Task: estimate the rev-vdW-DF2+SOC result for L10 PtMn (+1.6% uniaxial strain along [001]).
Answer: magnitude of the largest atomic orbital magnetic moment 0.038 Bohr magnetons

Task: estimate the DFT-PBEsol result for BeZn$_2$Te$_3$ [No. 156] (at 1 GPa).
Answer: atomic volume 25.5 Å³ per atom